Calculated properties

formula & symmetry & system & theory & remark & result \\
\hline
Pb3SnZr5 & P6_3/mcm, #193 & crystal structure from r2SCAN & LAK + Boltzmann transport with a constant mean free path & the same calculation in r2SCAN missed its lab check; so anisotropic that a polycrystal's value can lie far from the mean & initial slope dρ_H/dB of the ordinary Hall resistivity for B ∥ a at 295 K (negative if electron-like) -0.477 ×10⁻¹⁰ m³/C; weak-field ordinary Hall constant at 295 K for a c-axis field (positive if hole-like) 7.69 ×10⁻¹⁰ m³/C; ordinary Hall coefficient R_0 in the weak-field limit at 295 K, averaged over directions (negative for electron-like carriers) 2.25 ×10⁻¹⁰ m³/C \\
perovskite modification of SrHfO3 & - & coherent (110) layer, biaxial misfit strain u_m = -2%, Pnma phase & DFT (LDA) & not checked against measurements & calculated electronic band gap 4.2 eV \\
germanium & - & V_Ge–Te_Ge complex, in the lowest-lying minimum on its diffusion path & hybrid DFT (HSE06) & the same calculation in r2SCAN missed its lab check & min eig(P_ij), elastic dipole tensor, q = -2, E_F − E_VBM = 0 (positive for expansion) -3.6 eV; P_2 (principal elastic dipole components ordered P_1 ≤ P_2 ≤ P_3, positive = expansive), q = -2, E_F = E_VBM -2.4 eV; highest principal component of the elastic dipole tensor, P_max (charge state -2, Fermi level at the valence band maximum, positive for expansion of the host) -2.4 eV \\
amorphous InGaZnO_x (In/Ga/Zn molar ratio 5/1/3) & - & In atom (bonded to 6 O; 3.95 Å from the defect) at an O vacancy holding one H (charge -1; as H on metal; the missing O was bonded to 2 In, 1 Ga and 1 Zn; nearest metals In at 1.8 Å, In at 1.9 Å, In at 2.7 Å, In at 3.3 Å and Ga at 3.6 Å) & LAK on r²SCAN geometries & such values missed their lab check, which had only other elements; a learned potential made the glass; it may ionize in a larger cell; metals trap two of the electrons, and in HSE06 such forms are almost never as stable as charge +1 & ¹¹⁵In quadrupolar coupling constant C_Q -232 MHz \\
bare W(110) & - & C atom (bonded to H, O and C, and to 2 W of the surface) of intact adsorbed MeCHO, coverage 0.88 per nm² & r²SCAN on r²SCAN+rVV10 geometries & - & ground-state Bader charge of C -0.01 e; Q_Bader of C (final state, incl. core-hole charge) -0.72 e; increase in the adsorbate's Bader electron population with the core hole (an overestimate of the charge transfer) 0.71 \\
low-density amorphous InGaZnO4 (5.53 g/cm³) & - & In atom (neighbours O at 2.06, 2.14, 2.21 and 2.63 Å; H at 1.69 Å; nearest metal In at 3.17 Å; 1.69 Å from the defect) at an O vacancy holding two H (charge 0; as two H on metals; the missing O was bonded to 1 In, 1 Ga and 1 Zn; nearest metals Zn at 2.6 Å, In at 2.6 Å, Ga at 2.7 Å, Zn at 2.9 Å and Zn at 3.2 Å) & LAK ΔSCF on r²SCAN geometries & not checked against measurements; a learned potential made the glass & core-electron binding energy shift ΔCEBE of In 3d from the In mean in the defect-free film 0.07 eV \\
first transition state in the aqueous cleavage of the Si-H bond of Si(OSiH3)3-H (a cluster model of silicon's native oxide) by two HF & - & 3 further explicit waters, etchant at 1 mol/L, its parts already together, associative path; at this point: Si-F forms and 2 H transfers & ωB97M-V/SMD//B3LYP-D4 & - & Si–H(leaving group) Wiberg bond index 0.84; IAO atomic charge at the Si centre 1.64 e; charge of the departing H atom in the intrinsic atomic orbital basis -0.21 e; Wiberg bond index of the forming Si–F bond 0.22 \\
one W atom filling a single Ir vacancy 3.5 Å beneath the Si-terminated (011) facet of IrSi & - & lattice parameters b < a < c & r²SCAN+rVV10 on rescaled rev-vdW-DF2 geometries & the same calculation in rev-vdW-DF2 missed its lab check on pure metals & E_f(W_Ir) with respect to solid W and Ir 1.81 eV \\
Br-atom loss on electron ionization of gaseous SiBr2I (products: SiBrI⁺ + Br + 2 e⁻) & - & - & PBE0-D3(BJ)//ωB97X-D3(BJ) & not checked against measurements & thermodynamic threshold energy at 0 K 11.23 eV \\
clean (0001) surface of ruthenium & - & Cl atom (in Cl2Si; bonded to Si, and to Ru of the surface) of reacted SiHCl3 (split into Cl2Si (on Ru), H (on Ru) and Cl (on Ru)), surface coverage 0.99 nm⁻² & RPBE ΔSCF on r²SCAN+rVV10 geometries & not checked against measurements; other products may be lower & Cl 2p3/2 CLS vs. Si-bonded Cl in gas-phase SiHCl3 (WF of the adsorbate-free surface added) -2.84 eV \\
the gas-phase abstraction Ru(C2H5)Cp(CO)2 + CH3 → Ru(CH3CH)Cp(CO)2 + CH4 & - & - & ωB97M-V//ωB97X-D3(BJ) & this method missed its lab check on transition metals' reaction enthalpies & 298 K reaction enthalpy -34.7 kJ/mol; ΔG_rxn (100 °C, 1 bar) -36.3 kJ/mol; ΔG_rxn (200 °C, 1 bar) -36.4 kJ/mol; ΔG_rxn (300 °C, 1 bar) -36.3 kJ/mol; ΔG_rxn (400 °C, 1 bar) -36.1 kJ/mol \\
Cu2O(100) with 5.6 bridging OH/nm² (model of native copper oxide) & - & inhibitor layer of trimethoxy(propyl)silane (bound by Si(nPr)(OMe)3 + H* → SiC5H13O2* + CH4O), 0.7 molecules per nm² in a 1.43 nm² surface cell & r²SCAN+rVV10 & this layer may not form & mean Si–O bond distance between adsorbate and surface 1.62 Å; mean Bader charge of the largest adsorbed fragment of a molecule 0.80 e; difference in cell dipole moment, inhibited minus uninhibited surface (positive if its positive end points outward) 0.31 e Å \\
surface reaction AlCl2F* → AlCl2* + F* on the Al-terminated γ-TiAl(110) surface & - & - & rev-vdW-DF2 & this method puts whole depositions too far uphill & reaction energy for separately adsorbed reactants and products 0.39 eV \\
CHCHCCH on the (110) surface of molybdenum & - & - & rev-vdW-DF2 & - & net Bader charge of the adsorbate -1.72 e; work function change upon adsorption at one adsorbate per 1.12 nm² -0.34 eV; highest harmonic vibrational frequency of the adsorbate 3010 cm^-1 \\
θ-CuGa2 & - & - & r²SCAN+SOC & not checked against measurements & product of bulk resistivity and electron mean free path for current along a, with constant mean free path 8.97 ×10⁻¹⁶ Ω m²; ρ₀λ product along c (constant mean free path approximation) 13.1 ×10⁻¹⁶ Ω m²; product of bulk resistivity and electron mean free path, averaged over current directions, with constant mean free path 10.0 ×10⁻¹⁶ Ω m² \\
gaseous InCl2(OSiH3)⁺ & - & doublet, cation of: dichloro(siloxo)indium & ωB97X-D3(BJ) & the ion is at best metastable & maximum Hirshfeld atomic spin population for Cl 0.36; Hirshfeld spin population on the siloxo ligand 0.62 \\
Mn–As pair (neutral atoms, isolated) & - & zero of energy at infinitely separated atoms, lowest electronic state obtained & scalar-relativistic PBE0 & not checked against measurements & pair potential V(r) at r = 0.6 Å 729.8 eV; pair potential V(r) at r = 0.7 Å 440.1 eV; pair potential V(r) at r = 0.8 Å 271.3 eV; pair potential V(r) at r = 0.9 Å 167.7 eV; pair potential V(r) at r = 1 Å 104.4 eV; pair potential V(r) at r = 1.1 Å 65.83 eV \\
surface decomposition of Al(CH3)2BrCl* to Al(CH3)2Cl* + Br* on the Al termination of Al3Ti(110) & - & - & r²SCAN+rVV10//rev-vdW-DF2 & the same calculation in rev-vdW-DF2 missed its lab check & energy barrier for the surface reaction from the adsorbed initial state 0.53 eV \\
monoclinic hafnia & - & Li_Hf center, q = -3, without scattering by free carriers, defect density 1e20 cm^-3, a < b < c setting & r²SCAN + T-matrix and Boltzmann transport & this method missed its lab check on dopants that give free carriers; the defect's scattering is probably a little low; the host's anharmonic force constants fit less well than usual; rough, as an atom is too loosely held to be harmonic & a-axis phonon thermal conductivity at room temperature 9.41 W m-1 K-1; b-axis lattice thermal conductivity κ_lat at room temperature 10.4 W m-1 K-1; lattice contribution to the thermal conductivity normal to both the a and b axes at room temperature 8.19 W m-1 K-1 \\
gaseous PtBr3⁻ & - & singlet, anion of: platinum tribromide & ωB97X-D3(BJ) & - & shortest centre–ligand Pt–Br bond distance 2.343 Å; maximum Pt–Br distance (central atom to ligand) 2.405 Å; smallest Br–Pt–Br bond angle 96 deg; θ_max(Br–Pt–Br) 168 deg \\
the gas-phase abstraction Ni(dmap)2 + OH → Ni(CH3N(CH3)CH2CH(CH2)O)(dmap) + H2O & - & dmap: 1-dimethylamino-2-propoxide & PW6B95-D3(BJ)//ωB97X-D3(BJ) & the same calculation in ωB97M-V missed its lab check on transition metals' reaction enthalpies & 298 K reaction enthalpy -61.9 kJ/mol \\
the gas-phase dissociation MgI(OH)⁺ → Mg(OH)⁺ + I & - & - & ωB97M-V//ωB97X-D3(BJ) & not checked against measurements & ΔE_diss(0 K) 1.34 eV \\
gas-phase reaction AlH3(NEtMe2) → AlH(NEtMe2) + H2 & - & - & ωB97M(2)//PBE0-D3(BJ) & not checked against measurements & ΔH_298K for the reaction 184.5 kJ/mol \\
slab model of the tetragonal Hf0.5Zr0.5O2 (100) surface (P42/nmc, free-standing, 8 cation layers) & - & orientation given for a 3.6 Å × 3.6 Å × 5.2 Å cell, alternating hafnium and zirconium planes, 2×1 lateral cell, bare surfaces & one-shot HSE06 on r²SCAN+rVV10 orbitals and geometries & not checked against measurements; it may have no barrier to the lower form; only metastable & surface formation energy (mean of both faces) 1.6 J/m^2; ΔE vs. bulk monoclinic (P21/c) 578.8 meV per cation \\
the aqueous conversion of [VCl5(H2O)] (octahedral, singlet) to [VCl5] (trigonal bipyramidal, singlet) & - & balanced by liquid water & LC-ωPBE-D3(BJ)/SMD//B3LYP-D4 with no outer waters & not checked against measurements & standard Gibbs free energy change at 25 °C 12.5 kJ/mol \\
Ni(acac)2 adsorbed on Si-terminated NiSi2(111) & - & acac: acetylacetonate & r²SCAN+rVV10//rev-vdW-DF2 & the same calculation in rev-vdW-DF2 missed its lab check on binding energies & ΔG of adsorption at 200 °C and a pressure of 10 Pa, harmonic adsorbate model -0.99 eV; ΔG of adsorption at 300 °C and a pressure of 10 Pa, harmonic adsorbate model -0.70 eV; ΔG of adsorption at 400 °C and a pressure of 10 Pa, harmonic adsorbate model -0.41 eV \\
α-quartz SiO2 & P3221 & interstitial Si, net spin 1 μB at charge +3 and 0 μB at charge +2 & HISS & one charge is never the lowest (negative U); an unsure charge correction & total mass-weighted distortion ΔQ (+3/+2) 3.76 amu^½ Å; largest atomic displacement between the +3 and +2 charge states 0.28 Å \\
wurtzite ZnO & P63mc & Li on Zn's site next to N on O's site, charge -1, C3v symmetry, local vibrational mode: the highest of 4, 2-fold degenerate & DFT (r2SCAN) & - & mode kinetic energy fraction on the defect N 0.82; largest single-atom fractional contribution to the mode kinetic energy among the 3 Zn neighbors 1.92 Å away from the N of the defect 0.03; 2nd largest fractional contribution to the mode kinetic energy among the 3 Zn neighbours 1.92 Å away from the N of the defect 0.03; mode KE fraction on one Zn at 1.92 Å from defect N (3rd highest of 3 values) 0.03 \\
otherwise clean Si(111)-(2×2) with adatoms & - & reaction H* + H* → H2(g) (recombinative desorption) at an adatom and the nearest rest atom (Si-H and Ge-H), 1.54 nm² supercell & transition-state theory on RPBE//r²SCAN+rVV10 & r2SCAN+rVV10 missed its lab check on barriers & log10 of the rate coefficient for crossing the barrier, in s⁻¹, at 400 °C -0.3; log10 of the rate coefficient for crossing the barrier, in s⁻¹, at 600 °C 2.9; log10 of the rate coefficient for crossing the barrier, in s⁻¹, at 800 °C 4.9; log10 of the rate coefficient for crossing the barrier, in s⁻¹, at 1000 °C 6.3 \\
bare Cu(111) & - & C atom (in C3H7Cl2Si; bonded to 3 H and C) of reacted Si(nPr)Cl3 (split into C3H7Cl2Si (on Cu) and Cl (on Cu)), coverage 1.14 per nm² & RPBE ΔSCF on r²SCAN+rVV10 geometries & its lab check passed, but had no case like this; other products may be lower; the hole is probably overscreened in this small cell; a charge-transfer final state, so the main line may lie higher & carbon 1s electron binding energy below the Fermi level after calibration against a single experimental peak 284.57 eV \\
Si-N hydrolysis step in acidic wet etching of SiBN (modeled by the Si(NH2)3-NHBH2 cluster) with aqueous H3O⁺ & - & associative pathway, 3 additional explicit waters, etchant concentration 1 mol/L & ωB97M-V/C-PCM//B3LYP-D4 & this method missed its lab check; the change with temperature is unreliable; probably overstates the barrier, as another protonated group would leave first; ωB97M-V's Si-N barriers are far below those from measured etch rates & log₁₀(k_TST/s⁻¹) per bond (80 °C, [etchant] = 1 M) -7.7; log₁₀(k_TST/s⁻¹) per bond (160 °C, [etchant] = 1 M) -3.9 \\
aqueous cleavage of the Hf-N bond of Hf(NH2)3-NHHf(NH2)3 (a cluster model of a nitrogen-rich nitride of Hf) by H2O2 (keeping its O-O bond) & - & extra explicit waters: 3, etchant: 1 M, path: new group binds to the metal first & r²SCAN-D4/SMD//B3LYP-D4 & this method missed its lab check; in ωB97M-V/SMD it lies below a neighboring minimum, so is no barrier from that side; includes the metal's uptake of water; the metal may hold too few waters; forms with a further bridge, which can be much lower, were left out & free energy of the third transition state (Hf-N bond breaking) with respect to the isolated reactants at 25 °C -452.5 kJ/mol \\